Simulation summary

- tetragonal LaC2 in I4/mmm, (001) surface, 13.1 Å film: r²SCAN+D3(BJ) work function 3.9 eV
- (001)-oriented B20 NiSi surface in P213, 9.0 Å film: GGA-PBEsol work function 4.8 eV; vs lab value: NiSi (Pnma): work function = 4.82 eV
- (100)-oriented SnNi2Sc2 surface in P4/mbm, 7.1 Å film: r²SCAN work function 3.4 eV
- (100)-oriented Mo2W3Nb2 surface in C2/m, 9.9 Å film: GGA-PBEsol work function 3.9 eV
- (001)-oriented Ti2FeS4 surface in C2/m, 15.0 Å film: DFT-LDA (remark: doubtful) work function 5.2 eV
- (110)-oriented TiHfGe2Si2 surface in F222, 6.6 Å film: AM05 work function 4.5 eV
- C54 TiGe2 in Fddd, (100) surface, 6.3 Å film: GGA-PBE work function 4.0 eV
- Ni2GaSb in Pmn21, (100) surface, 3.6 Å film: DFT-LDA work function 4.6 eV
- MoFe2B4 in Immm, (001) surface, 12.5 Å film: GGA-PBEsol work function 4.7 eV
- Ta2O5, (010) film, about 13 Å thick, with S for the outermost O: GGA-PBEsol work function 4.2 eV
- TaWS4 in C2/m, sheet, 2 layers: PBE+D3(BJ) work function 5.9 eV
- (111)-oriented L12 CdPt3 surface, 9.2 Å film: r²SCAN work function 5.0 eV
- (100)-oriented OsS2 surface in Pnnm, 4.5 Å film: GGA-PBEsol work function 5.0 eV
- (110)-oriented AlGaIrRu surface in P4mm, 8.5 Å film: MS2 work function 4.9 eV
- CaMg2, (10-10) film, about 11 Å thick, with Ba for the outermost Ca: GGA-PBEsol work function 2.5 eV
- CdSiBi2 in I-42d, (110) surface, 6.9 Å film: GGA-PBE work function 4.2 eV